First-principles data

cyclo[C(CH₂CH₃)(O)CCHCHCHCH]* on Mo(321) by rev-vdW-DF2 → minimum bond length from adsorbed-species oxygen to surface molybdenum 2.09 angstrom, minimum bond length from adsorbed-species carbon to surface molybdenum 2.29 angstrom, largest C-C bond length inside the adsorbate 1.54 angstrom, C-O bond length of the adsorbed species 1.46 angstrom